| compound | space group | system | method | calculated energy gap [eV] |
|---|---|---|---|---|
| tetragonal CrBa$_{2}$O$_{3}$F (100) | P4/nmm | 5.9 Å film | r2SCAN | 0.9 |
| monoclinic indium tribromide | C2/m | two-dimensional (2D) nanosheet, 2 layers | BEEF-vdW | 2.6 |
| tetragonal intermetallic Ce$_{2}$Cu$_{2}$In | P4/mbm | - | HSE06 | 0.0 |
| tetragonal intermetallic La$_{5}$YAg$_{4}$ | P4/mmm | - | HSE06 | 0.0 |